Calculated properties

| formula | case | theory | remark | result |
|---|---|---|---|---|
| H-passivated Si(001)-(2×1) | reaction BCl3(g) + H* → BCl2* + HCl(g) (exchange with a surface group; the two bonds swap partners) at a surface Ge atom next to Si, lateral cell area of 2.36 nm² | ωB97M-V//r²SCAN+rVV10 | not checked against measurements | activation energy from the adsorbed state 1.65 eV; TS energy vs. separated reactants 1.33 eV; reverse barrier height with respect to the products in their adsorbed state 1.05 eV; energetic span of the reaction path, desorption included (largest rise from any state to a later one) 1.65 eV |
| bare (101̄0) face of hexagonal wurtzite ZnO | ligand transfer O* + BBr3 → O-BBr2* + Br*, which hands Br to a top Zn atom (originally bonded to 3 O), A = 1.34 nm² per surface cell | r²SCAN+rVV10 | not checked against measurements; no saddle was found | reaction barrier with respect to the path's starting point 0.00 eV |